| Crystal | Symmetry | System | Functional | Theoretical band-gap energy [eV] |
|---|---|---|---|---|
| RaSiCl₆ | R-3 | - | HSE06 | 4.5 |
| NbMoAgAl₅ | Pmm2 | - | PBEsol+DMFT | 0.0 |
| NbW₄Si₃C₈ | P3m1 | - | HSE06 | 0.0 |
| Ag₂ZnGeSe₂Te₂ | C2 | at the lattice parameters of Ag₂ZnSiSe₂Te₂ | HSE12 | 0.9 |